Calculated properties

| Formula | Symmetry | Case | Functional | Remark | Result |
|---|---|---|---|---|---|
| tetragonal Y3Cu2Al | #123 | - | r2SCAN meta-GGA | - | length of lattice vector a 3.487 Å; cell length c 10.72 Å; theoretical density 5.362 g/cc; average distance from each atom to its closest neighbor 3.013 Å; shortest interatomic distance 2.979 Å |
| orthorhombic Cd5ZnSe5Te | #25 | - | DSH | - | calculated widest DOS gap near the Fermi level E_F 1.677 eV; calculated electronic gap between occupied and empty levels 1.677 eV |
| triclinic TaNbSe8ICl | #1 | - | DFT-LDA | - | calculated electronic band gap 0.00 eV |
| tetragonal Ba3Tm2O5Cl2 | #139 | point defect Br_{Cl}, 1 out of 4 | HISS | doubtful | calculated widest DOS gap near the Fermi level E_F 5.727 eV |
| tetragonal Pd2CuSn | #123 | neutral point defect Sn_{Pd}, 32-atom host supercell, chemical potentials taken from the elemental phases | OFR2 | doubtful: it includes the strain energy of another functional's geometry | E_f 1.79 eV |
| orthorhombic Pt3Ge2 | #63 | point defect Re_{Pt} (10-fold site), x_Re = 8.33% | r2SCAN meta-GGA | - | D(E) averaged from about 0.4 eV below to about 0.4 eV above E_F 0.402 states/eV per atom |
| tetragonal Sr2MgAu | #123 | - | TASK | - | D(E) averaged from about 0.2 eV below to about 0.2 eV above E_F 0.702 states/eV per atom |
| trigonal BaI2 (barium iodide) | #157 | point defect Se_{I} (4-fold site), 1 out of 18 | DFT (PBEsol) | - | M_tot per cell 1 Bohr magnetons; maximum local spin moment 0.264 Bohr magnetons |
| rhombohedral Sb4Te3 | #166 | point defect Ti_{Sb} (6-fold site), 1 out of 16 | HSE06 hybrid DFT | doubtful: it includes the strain energy of another functional's geometry | substitution energy -1.69 eV |
| Au (gold) | - | - | optPBE-vdW | - | D(E) averaged from about 0.4 eV below to about 0.4 eV above E_F 0.303 states/eV per atom |
| orthorhombic CaAs2 | #62 | (001) slab, 20.7 Å thick layer | SevenNet-0 (machine-learned potential) | - | specific surface energy 0.51 J m-2 |
| trigonal Mn2Ga2Sn | #164 | - | r2SCAN meta-GGA | - | D(E) averaged from about 0.2 eV below to about 0.2 eV above E_F 0.553 states/eV per atom; spin polarization near the Fermi level -52.52 %; maximum local spin moment 2.631 Bohr magnetons |
| Mg2Cd2Se3Te | C2 | Sb substituting for Se (site 2 of 2), 1 in 12 | HISS | doubtful | calculated widest DOS gap near the Fermi level E_F 1.135 eV; M_tot per cell 1 Bohr magnetons; maximum local spin moment 0.360 Bohr magnetons |
| CuSO4 | P21/m | sheet, 1 layer | rVV10 | not the ground state | E_vac − E_VBM 7.39 eV |
| Ba3Hf2VO9 | P-3m1 | neutral Cu interstitial, 30-atom cell | HSE06 hybrid DFT | - | M_tot per cell 3 Bohr magnetons; maximum local spin moment 1.610 Bohr magnetons |
| MgLaCuGa2 | I-4m2 | - | r2SCAN+SOC | doubtful: it includes the strain energy of another functional's geometry | ΔH_f -0.46 eV atom⁻¹ |
| rhombohedral Mo3AsP2 | #155 | - | HSE06 hybrid DFT | - | calculated electronic band gap 0.00 eV |
| Sr2LaSbO6 | P21/c | neutral Sb vacancy, 40-atom cell, from the pure elements | r2SCAN meta-GGA | - | E_f 13.44 eV |
| monoclinic Fe3Pt4PdNi4 | #6 | neutral point defect C_{i}, 24-atom host supercell, chemical potentials taken from the elemental phases | r2SCAN meta-GGA | - | E_f 1.55 eV |
| cubic ZrPtPdIn | #216 | - | PET-OMAD-S (machine-learned potential) | - | mean atomic volume 17.5 A^3/atom |
| tetragonal Sr2Sb2Te | #139 | (100) slab, 6.4 Å thick layer | DFT (PBEsol) | - | calculated electronic band gap 0.00 eV |
| rhombohedral Sc4Ru2PdGa | #166 | point defect Cu_{Ru}, 1 out of 8 | DFT (PBEsol) | - | D(E) averaged from about 0.4 eV below to about 0.4 eV above E_F 0.526 states/eV per atom |
| tetragonal Cr2Pd4AgAu | #139 | - | PET-OMat-S (machine-learned potential) | - | mean atomic volume 15.6 A^3/atom |
| trigonal Zn6S5Se | #157 | neutral point defect Va_{S} (site 2 of 2), calculated in a cell of 36 atoms | DFT (PBEsol) | - | calculated widest DOS gap near the Fermi level E_F 2.107 eV; calculated electronic gap between occupied and empty levels 2.107 eV |